Task: estimate the WC result for the (11-20) face of Al3SbAs2 (P3m1, No. 156) (thickness t = 6.3 Å).
Answer: valence band maximum below the vacuum level 5.04 eV

Q: What does PET-OMAD-S (machine-learned potential) give for a neutral tellurium antisite on the titanium site (TeTi) in ZrTi2SnTe8 (P2/m, No. 10) (vs. pure elements, 24 atoms/cell) (remark: doubtful: it includes the strain energy of another functional's geometry)?
A: The formation energy is 2.56 eV.

Task: estimate the revPBE+D3 result for the (100) surface of GaIn2PAs2 (I-4m2) (6.3 Å film).
Answer: calculated minimum direct energy gap 0.893 eV

Task: estimate the vdW-DF-C09 result for substitutional bromine on the sulfur site (BrS) (site 4 of 4) in TaWS4 (P-3m1, No. 164) (1 out of 24).
Answer: electronic DOS in a window of about ±0.4 eV centered on the Fermi energy 0.309 states/eV per atom

Q: What does PBEsol give for a neutral H interstitial in Ga4AlAs4Sb (P1) (30-atom cell)?
A: The calculated largest spacing between adjacent energy levels near the Fermi level is 0.328 eV and the calculated HOMO-LUMO gap is 0.000 eV.

Task: estimate the PBEsol result for the (010) surface of Ag2CuAl (Cm) (8.9 Å film).
Answer: surface energy σ 1.41 J m-2

Task: estimate the HSE06 result for KCdCl3 (Pnma).
Answer: calculated band gap E_g 4.96 eV

Task: estimate the r2SCAN result for the (100) face of Li2CaSiO4 (lithium calcium silicate) (I-42m, No. 121) (thickness t = 12.6 Å).
Answer: valence band maximum below the vacuum level 7.13 eV

Q: What does PBEsol give for the (11-20) surface of CSi3 (P3m1) (6.8 Å film)?
A: The surface energy σ is 0.90 J m-2.

Task: estimate the r2SCAN result for substitutional phosphorus on the tellurium site (PTe) in Cd2SeTe (R3m, No. 160) (14.3% P-doped).
Answer: unit-cell edge length a 4.433 Å, lattice parameter c 21.99 Å, mean dopant–neighbour distance over the 4 closest atoms 2.503 Å and ΔV_atom/V_atom -2.516 %

Q: What does PET-MAD-S 1.6 (machine-learned potential) give for substitutional silicon on the aluminum site (SiAl) in beta-nickel monoaluminide (1 out of 16)?
A: The substitution energy E_sub is 0.52 eV.

Q: What does SevenNet-l3i5 (machine-learned potential) give for the (0001) face of Ti3Se4 (P63/m, No. 176) (thickness t = 3.6 Å)?
A: The surface energy σ is 0.47 J m-2.